Simulation summary

We ran HSE06 on substitutional Zr on the Cr site in AlB2-type CrB2 [P6/mmm] (site fraction 1/8) and found that its average DOS within approximately ±0.4 eV of the Fermi level is 0.168 states/eV per atom, its spin polarization near EF is 18.12 %, its net magnetic moment of the simulation cell (spin only) is 16.15 μ_B and its maximum spin magnetic moment on a single atom is 2.520 μ_B.
When substitutional Hg on the Al site (8-fold site) in Al3PdRh2 [P4/mmm] (dopant: Hg, 8.33%) is calculated with r²SCAN, the average DOS within approximately ±0.4 eV of the Fermi level is 0.356 states/eV per atom.
When substitutional In on the Al site in AlOsMoLi [F-43m] (site fraction 1/8) is calculated with optB86b-vdW, the average DOS within approximately ±0.4 eV of the Fermi level is 0.234 states/eV per atom.
We ran r²SCAN on substitutional Al on the Pt site in L12 Pt3Mn [Pm-3m] (site fraction 1/24) and found that its average DOS within approximately ±0.4 eV of the Fermi level is 0.594 states/eV per atom, its spin polarization near EF is 15.29 % and its maximum spin magnetic moment on a single atom is 4.138 μ_B.
We ran r²SCAN on a neutral C vacancy (site 1 of 2) in GaZr4C3 [P6_3/mmc] (48-atom simulation cell) and found that its average DOS within approximately ±0.4 eV of the Fermi level is 0.262 states/eV per atom.
When a neutral Au vacancy (14-fold site) in Au3Ca4Sb [I4/mmm] (32-atom simulation cell) is calculated with v2-sregTM (remark: doubtful), the average DOS within approximately ±0.4 eV of the Fermi level is 0.486 states/eV per atom.
We ran PBEsol on a neutral Si antisite on the Ni site in NiHf2Si3 [Fmmm] (36-atom simulation cell) and found that its average DOS within approximately ±0.4 eV of the Fermi level is 0.325 states/eV per atom.
When Al2VNb [P4/mmm] is calculated with mBEEF, the average DOS within approximately ±0.4 eV of the Fermi level is 0.630 states/eV per atom.
When BiSc4Se3 [Pmmm] is calculated with PBEsol, the average DOS within approximately ±0.4 eV of the Fermi level is 0.567 states/eV per atom.
When substitutional In on the Ge site (next to 6 Cu and 3 Sc) in CuScGe [P-62m] (dopant: In, 5.56%) is calculated with PBEsol, the average DOS within approximately ±0.4 eV of the Fermi level is 0.264 states/eV per atom.
We ran r²SCAN+rVV10 on AlZn4Au5 [P4/mmm] (remark: doubtful) and found that its average DOS within approximately ±0.4 eV of the Fermi level is 0.210 states/eV per atom.
We ran LDA on a neutral Se-on-As antisite (site 2 of 2) in Y8As4PSe3 [R-3m] (32-atom cell) and found that its average DOS within approximately ±0.4 eV of the Fermi level is 0.319 states/eV per atom.
When the neutral O interstitial in Al2Mo [Cmcm] (36-atom simulation cell) is calculated with PBEsol, the average DOS within approximately ±0.4 eV of the Fermi level is 0.336 states/eV per atom.
When a Ru substitutional in Ag [Fm-3m] (site fraction 1/27) is calculated with r²SCAN (remark: doubtful), the average DOS within approximately ±0.4 eV of the Fermi level is 0.359 states/eV per atom.
We ran vdW-DF on AgPdRb2F6 [I4/mmm] and found that its average DOS within approximately ±0.4 eV of the Fermi level is 0.297 states/eV per atom.
We ran LDA on a neutral La vacancy in Ca3La2 [R-3m] (35-atom cell) and found that its average DOS within approximately ±0.4 eV of the Fermi level is 1.376 states/eV per atom.
We ran TM on a neutral Mg vacancy (14-fold site) in Al4Mg8Ca [C2/m] (26-atom simulation cell) and found that its average DOS within approximately ±0.4 eV of the Fermi level is 0.418 states/eV per atom.
When a neutral Ba vacancy in BaPd4SnP2 [P4/mmm] (32-atom cell) is calculated with MS0, the average DOS within approximately ±0.4 eV of the Fermi level is 0.557 states/eV per atom.
We ran rVV10 on a neutral N vacancy in U2SbN2 [I4/mmm] (25-atom simulation cell) and found that its average DOS within approximately ±0.4 eV of the Fermi level is 1.482 states/eV per atom, its spin polarization near EF is 85.75 %, its net magnetic moment of the simulation cell (spin only) is 17.98 μ_B and its maximum spin magnetic moment on a single atom is 1.426 μ_B.
We ran PBEsol on AgAu6Zr [C2/m] and found that its average DOS within approximately ±0.4 eV of the Fermi level is 0.400 states/eV per atom.
We ran r²SCAN on a neutral Mg vacancy (next to 9 Mg and 3 Ni) in NiMg5 [P-62m] (36-atom simulation cell) and found that its average DOS within approximately ±0.4 eV of the Fermi level is 0.461 states/eV per atom.
When substitutional Pt on the Ir site (site 1 of 3) in Ir5Sc6Mg [C2/m] (site fraction 1/10) is calculated with BEEF-vdW, the average DOS within approximately ±0.4 eV of the Fermi level is 0.416 states/eV per atom.
When Ga substituting for W (10-fold site) in NbWS3Te [Pmm2] (1 in 4) is calculated with r²SCAN+SOC, the average DOS within approximately ±0.4 eV of the Fermi level is 0.285 states/eV per atom.
When substitutional Ag on the Pt site in Ga2ZnPt2 [P-3m1] (dopant: Ag, 16.7%) is calculated with HISS, the average DOS within approximately ±0.4 eV of the Fermi level is 0.201 states/eV per atom.
We ran r²SCAN on substitutional Cd on the Au site (8-fold site) in Au3NbZr4 [P4/mmm] (site fraction 1/12) and found that its average DOS within approximately ±0.4 eV of the Fermi level is 1.074 states/eV per atom.
We ran r²SCAN+SOC on Y2RuNi [P4/mmm] and found that its average DOS within approximately ±0.4 eV of the Fermi level is 0.445 states/eV per atom.
When a neutral Nb-on-Ir antisite in NbIrNi4 [F-43m] (24-atom cell) is calculated with rVV10, the average DOS within approximately ±0.4 eV of the Fermi level is 1.063 states/eV per atom.
When Pt3Al [P4/mbm] is calculated with vdW-DF-cx, the average DOS within approximately ±0.4 eV of the Fermi level is 0.547 states/eV per atom.
When InSc4S2 [Cmcm] is calculated with PBEsol (remark: doubtful: it relaxed to a cell whose proportions differ from the given one's by over 8%), the average DOS within approximately ±0.4 eV of the Fermi level is 0.634 states/eV per atom.
When Al4NiRh3 [P4/mmm] is calculated with rMS-RPBEl, the average DOS within approximately ±0.4 eV of the Fermi level is 0.351 states/eV per atom.
We ran MS0 on ordered In0.2Ga0.8P0.4Sb0.6 [R3m] and found that its average DOS within approximately ±0.4 eV of the Fermi level is 0.038 states/eV per atom.
When Ni5FeB6 [Amm2] is calculated with BEEF-vdW, the average DOS within approximately ±0.4 eV of the Fermi level is 0.367 states/eV per atom, the spin polarization near EF is -8.59 % and the maximum spin magnetic moment on a single atom is 0.974 μ_B.